| Compound | Symmetry | System | Theory | Volume [Å3/atom] |
|---|---|---|---|---|
| SrPbHf<sub>2</sub>O<sub>6</sub> | Pmm2 | -3% (001) biaxial strain | GGA-PBE | 14.1 |
| PbSiGe2 | P3m1 | - | GGA-PBEsol | 26.4 |